DFT results

crystal; space group; case; theory; result
Sn2Mo3O8; R3m; temperature: 300; Boltzmann equation in PET-MAD, on a structure that the potential relaxed and DFT didn't; "mean lattice thermal conductivity at 300 K by the Boltzmann equation in a learned potential 10.40 W/(m K); mean lattice thermal conductivity with one isotope of each element at 300 K by the Boltzmann equation in a learned potential 10.72 W/(m K); mean width of the phonons, as a share of their frequency, at 300 K by the Boltzmann equation in a learned potential 1.3 %; share of the lattice thermal conductivity that is tunnelling between modes at 300 K by the Boltzmann equation in a learned potential 2 %; share of the heat-carrying phonons' scattering that is by four-phonon collisions at 300 K by the Boltzmann equation in a learned potential 5 %; free path beyond which half of the heat is carried at 300 K by the Boltzmann equation in a learned potential 102.4 nm"
HgB2O3F2; Cm; temperature: 300; Boltzmann equation in PET-MAD, on a structure that the potential relaxed and DFT didn't; "mean lattice thermal conductivity at 300 K by the Boltzmann equation in a learned potential 4.88 W/(m K); lattice thermal conductivity in its best direction at 300 K by the Boltzmann equation in a learned potential 7.12 W/(m K); lattice thermal conductivity in its worst direction at 300 K by the Boltzmann equation in a learned potential 2.66 W/(m K); ratio of the best direction's lattice thermal conductivity to the worst's at 300 K by the Boltzmann equation in a learned potential 2.67; mean lattice thermal conductivity with one isotope of each element at 300 K by the Boltzmann equation in a learned potential 4.94 W/(m K); mean width of the phonons, as a share of their frequency, at 300 K by the Boltzmann equation in a learned potential 2.2 %"